DFT results

- bare Cu(111), ordered monolayer of the phosphonic acid C12H27O3P (R-PO(OH)2 → RPO3* + H2, R = dodecyl), 5.21 molecules per nm², 2 per cell: optB88-vdW on rev-vdW-DF2 geometries (remark: not checked against measurements; the molecules pull a cation off the surface, and may etch it) per-molecule reaction energy ΔE$_r$ (from the uncoated surface and gaseous reactant, ΔE$_r$ < 0 favorable) -1.99 eV
- aqueous-phase Sn–O bond scission in the SnO$_2$ cluster model Sn(OH)$_3$-OSn(OH)$_3$ by HO$_2$⁻ without O–O cleavage in the anion, 3 further explicit waters, etchant at 1 mol/L, a path on which the metal first binds the new group: ωB97M-V/SMD//B3LYP-D4 (remark: this method missed its lab check; rough, as its top isn't a saddle; the metal has fewer neighbors than in many solids, so may react far more easily than its film; the metal may hold too few waters; ωB97M-V's barriers on metals are below measured ones; forms with a further bridge, which can be much lower, were left out) free energy of activation ΔG$_{act}$ (25 °C, max. rise from reactants or any prior minimum) 44.7 kJ/mol, log10 of the pseudo-first-order Eyring rate constant per bond in s⁻¹ at 25 °C and 1 mol/L etchant 5.0
- WCl$_5$/GaN(0001) with OH and H$_2$O on the top-layer Ga atoms in a 3:1 ratio, coverage 0.95 per nm², intact: r2SCAN+rVV10 (remark: the slab has an unscreened polarization field; the surface is metastable, as it has a lower form; at best metastable, as a reacted form is lower in r2SCAN+rVV10; a bond of the surface opens) q$_{ads}$ (Bader, net) -0.33 e, E$_{vac}$(after adsorption) − E$_{vac}$(before adsorption) 1.76 eV, size of the Hirshfeld-partitioned spin moment on the adsorbed species 1.01 μB
- AlH(CH$_3$)$_2$* dissociation to AlH(CH$_3$)* + CH$_3$* on Ir-precovered IrAl(110) (Al/Ir termination, 15.6 Ir adatoms nm⁻²), 1.02 nm² cell: optB88-vdW//rev-vdW-DF2 (remark: this method puts whole depositions too far uphill; a bond is so stretched that an adsorbate may be little more than its pieces; a pose with a barely broken bond is lower; an adsorbed state may be short-lived; it may split as it lands) reaction energy with each species adsorbed separately -0.77 eV
- aqueous cleavage of the Si-B bond of SiF3-BH3⁻ (a cluster model of boron-doped silicon) by HF, 3 further explicit waters, etchant at 1 mol/L, associative path: LC-ωPBE-D3(BJ)/SMD//B3LYP-D4 (remark: this method missed its lab check; the change with temperature is unreliable) log10 of the pseudo-first-order Eyring rate constant per bond in s⁻¹ at 80 °C and 1 mol/L etchant -6.0
- MgZnO$_2$ in space group Pmc2₁ doped to 1.3×10²¹ cm⁻³ with Si on the Zn sublattice (6.25% of sites), ordered alloy, periodic array of neutral dopants, at the undoped r2SCAN lattice, no spin-orbit coupling: LAK on r2SCAN geometries (remark: not checked against measurements) impurity scattering potential for electrons (rms matrix element times cell volume) at q = 0.74 Å⁻¹ and 1.26 eV from the conduction band edge 35 eV Å³
- the gas-phase protolysis WCl5I + HI → WCl4I2 + HCl: r2SCAN-D4//ωB97X-D3(BJ) (remark: the same calculation in ωB97M-V missed its lab check on transition metals' reaction enthalpies) reaction enthalpy ΔH$_r$ (298 K) 8.9 kJ/mol
- reaction between CH$_3$C(O)OOH and SiF$_3$(Si(GeH$_3$)$_3$) forming CH$_3$COOH and SiF$_3$(OSi(GeH$_3$)$_3$) in aqueous solution, undissociated molecules at 1 mol/L in pure water, no explicit solvent: PBE0-D3(BJ)/SMD//B3LYP-D4 (remark: checked against only a few measurements) ΔG of reaction (25 °C) -477.2 kJ/mol
- hexagonal La2O3 [P-3m1], Cr on La's site, charge 0, spin 3/2, about Cs symmetry, nucleus: La with 7 O at 2.37 to 2.78 Å, 3.9 Å from the atom with the most spin, mean of 2 alike: HSE N↑ − N↓ in the atom's Voronoi cell 0.001 electrons
- hydrolytic Ge–O scission in aqueous acid (H$_3$O⁺) of the Ge(OH)$_3$-OSiH$_3$ cluster representing the oxide of SiGe, 2 further explicit waters, etchant at 1 mol/L, associative path: PBE0-D3(BJ)/SMD//B3LYP-D4 (remark: this method missed its lab check; the change with temperature is unreliable; probably too high, as the hydronium must stay beside the bond) log10 of the pseudo-first-order Eyring rate constant per bond in s⁻¹ at 80 °C and 1 mol/L etchant 2.6, log10 of the pseudo-first-order Eyring rate constant per bond in s⁻¹ at 160 °C and 1 mol/L etchant 2.7
- amorphous In-Zn-O with In:Zn = 2:1, In atom (bonded to 6 O; 3.34 Å from the defect) at interstitial H (charge -1; as H on metal; nearest metals In at 1.7 Å, Zn at 1.8 Å, In at 2.1 Å, In at 3.3 Å and In at 3.4 Å): r²SCAN (remark: such values missed their lab check, which had only other elements; a learned potential made the glass; usually not the lowest form at this charge) ¹¹⁵In quadrupole coupling C_Q (eQV_zz/h) 161 MHz, EFG asymmetry parameter η 0.83
- Ir(111), with a quarter layer of O in fcc hollows (2×2), band of the bend of CH bonded to two C and Ru (mixed with the C-C stretch of CH bonded to two C and Ru; the 4th highest in wavenumber of 7 such; one mode per cell) at the reacting site after the step RuCp2 → C10H9Ru* + H* (RuCp2 dissociates at a C-H bond of a ring), 1.0 nm² cell: GGA-PBEsol (remark: not checked against measurements; the product may have lower forms) IR intensity per cell from the dynamic dipole normal to the surface 0.2 km/mol
- Zn$_2$SnO$_4$ (P$_{4122}$), with 6.25% of O replaced by F (3.1 × 10^21 cm^-3), periodic array of neutral dopants, site beside 3 Zn and 1 Sn, at the undoped r2SCAN lattice, site symmetry 1, no spin-orbit coupling: LAK on r2SCAN geometries (remark: not checked against measurements; another form is close in energy, and other methods may prefer it) E$_F$ − E$_C$ (rigid-band approximation, undoped host at the same electron concentration) 1.902 eV, Fermi-level DOS of the undoped crystal in the rigid-band approximation (RBA) at the same electron density n 3.5e+21 per eV per cm³
- Sn at the Σ7 (321)[-111] symmetric tilt grain boundary in fcc Rh, substituting for Rh 3.4 Å from the boundary plane, one solute atom per 0.81 nm²: r²SCAN (remark: this method missed its lab check) E$_{seg}$ relative to a substitutional site in bulk Rh (negative if bound) -0.09 eV
- non-crystalline ZrF$_4$, reaction ZrH* + F* + SiH4(g) → ZrH2* + SiH3F(g) at a top Zr atom (originally bonded to 6 F), 1.39 nm² cell: HSE06-D3(BJ)//r2SCAN+rVV10 (remark: not checked against measurements; one site of one small amorphous model) ΔE$_{uptake}$ of the ligand 0.94 eV
- Al(Me-amd)(C2H5)2 adsorbed on Al/Cu-terminated η2-CuAl(001) (axes b < c < a), Me-amd: N,N'-dimethylacetamidinate: rev-vdW-DF2 shortest interfacial N–Al bond, adsorbate N to surface Al 2.00 Å, shortest interfacial C–Al bond, adsorbate C to surface Al 2.07 Å, largest Al-C bond length inside the adsorbate 2.50 Å, longest C-C bond length in the adsorbate 1.54 Å, largest Al-N bond length inside the adsorbate 2.00 Å, largest C-N bond length inside the adsorbate 1.56 Å